DFT results

With r2SCAN+rVV10, we obtain for the Ru/o-HfO2/Ru stack in short circuit ((111)-oriented Pca2_1 film, (0001)-oriented metal) (6 cation planes thick, hcp Ru strained to fit the film, abrupt single-domain model, polarization counted from cubic fluorite, polarized from bottom to top, with one O vacancy just above cation plane 5 from the bottom (by its place in the cubic fluorite), on a site that is fourfold in the bulk, one per 45 Å², neutral cell) (remark: not checked against measurements) a relaxed vacancy–O nearest-neighbor distance of 2.20 Å and a relaxed vacancy–Hf nearest-neighbor distance of 2.28 Å.